A Cu-on-Al antisite (Cu_Al) in tetragonal AgAl2CuTe4 (space group I-42m) was studied in HSE06, where its (-/2-) double acceptor level above the valence band equals 0.58 eV and its (-/2-) double acceptor level below the conduction band equals 0.91 eV. Within r²SCAN with HSE06 band edges, a Si monovacancy (V_Si) in X2-O5SiY2 is found to have a number of singly occupied orbitals in the +3 charge state of 1, a number of singly occupied orbitals in the +2 charge state of 0.00, a number of singly occupied orbitals in the +1 charge state of 1, a number of singly occupied orbitals in the 0 charge state of 2, a number of singly occupied orbitals in the -1 charge state of 1 and a number of singly occupied orbitals in the -2 charge state of 0.00. Within HSE06, a Se-on-Zn antisite (Se_Zn) in monoclinic SeTe2Zn3 (space group Cc) (Wyckoff position 4a (0.03, 0.42, 0.02)) (remark: further charges may be stable) is found to have a (2+/+) double donor level above the valence band of 0.04 eV, a (2+/+) double donor level below the conduction band of 2.19 eV, a (+/0) donor level above the valence band of 0.35 eV, a (+/0) donor level below the conduction band of 1.88 eV, a (0/2-) transition level above the valence band of 1.38 eV and a (0/2-) transition level below the conduction band of 0.85 eV. Pt in dilute solid solution in Heusler MgPd2Sb was studied in r2SCAN (remark: it replaces Pd; with a chemical potential of -0.49 eV for the replaced atom), where its solution energy relative to the elemental solute equals -0.35 eV. monoclinic AgF5Pt (010) (space group C2/c) (2 F termination above Ag) was studied in r2SCAN, where its tensile surface stress τ averaged over in-plane directions equals 0.1 N/m. Within r2SCAN, rhombohedral B2Ca3Ni7 (01-12) (space group R-3m) (a half layer of Ca termination above Ni) is found to have a workfunction of 3.07 eV. Within r2SCAN, orthorhombic LaO9Ta3 (100) (space group Pnma) (Ta2O3 termination above O) is found to have an outward shift δz of outer Ta atoms with respect to mid-slab of -0.36 Å. Within r2SCAN, Si on C's site next to interstitial C in 4H-SiC (space group P63mc) (remark: Si_C–C_i(+4) has rearranged away from the named sites; Si_C–C_i(+4) may not be converged; Si_C–C_i(+2) has rearranged away from the named sites) is found to have a (4+/2+) transition level above the valence band of 0.75 eV.